Computed values

- oxygen vacancy near the interface of silicon (110) with SiO2, 0.6 Å into the amorphous SiO2 from interface 2, at a site bonded to 2 Si: HISS (remark: one site in one model; one charge is only metastable; the same calculation in HSE06 missed its lab check) ε(+1/0) − E_VBM, Si -2.47 eV
- interstitial H near the Si3N4/Si(001) interface, 4.3 Å into the amorphous Si3N4 from interface 2, bonded to 1 N at charge +1, bonded to 1 Si at charge -1: HISS (remark: one site in one model; one charge is only metastable; the same calculation in HSE06 missed its lab check) ε(+1/0) − E_VBM, Si 3.14 eV, ε(0/-1) − E_VBM, Si -0.62 eV
- interstitial H near the interfaces of the HfO2/SiO2/Si(110) structure, 0.1 Å into the amorphous SiO2 from interface 3, the second interface of SiO2 with HfO2, bonded to 1 O at charge +1, bonded to 2 Hf at charge -1: HSE06 (remark: one site in one model; one charge is only metastable; this method missed its lab check) ε(+1/0) − E_VBM, Si 2.44 eV, trap level depth Ec − Et for the +1/0 transition, relative to Ec of silicon -1.32 eV, thermodynamic charge-state transition energy (+1/0) measured from the valence band top of amorphous HfO2 5.03 eV, CTL (+1/0) depth below the a-HfO2 CBM 0.53 eV, thermodynamic charge-state transition energy (+1/0) measured from the valence band top of amorphous SiO2 5.69 eV, CTL (+1/0) depth below the a-SiO2 CBM 1.78 eV
- interstitial H near the interface of HfO2 on Si(001), 7.9 Å into the Si from interface 2, the lower (001) face of Si against HfO2, bonded to 2 Si at charge +1, bonded to 1 Si at charge -1: HSE06 (remark: one site in one model; a metastable level; its depth differs with its charge; this method missed its lab check) ε(+1/0) − E_VBM, Si 0.90 eV, trap level depth Ec − Et for the +1/0 transition, relative to Ec of silicon 0.23 eV, thermodynamic charge-state transition energy (+1/0) measured from the valence band top of amorphous HfO2 3.67 eV, CTL (+1/0) depth below the a-HfO2 CBM 1.88 eV